DFT results

compound; space group; case; method; remark; isotropic ²⁷Al hyperfine coupling a [MHz]; axial ²⁷Al hyperfine coupling b (A∥ = a + 2b) [MHz]
wurtzite aluminum nitride; P6_3mc, no. 186; pair made of a Zr dopant on an Al site and a Zr dopant on an Al site, charge +1, spin 1/2, about Cs symmetry, nucleus: Al with 4 N at 1.88 to 1.89 Å, 5.33 Å from the atom with the most spin; PBEsol on HSE06 geometries; the isotropic part lacks core polarization; 13.3; 0.56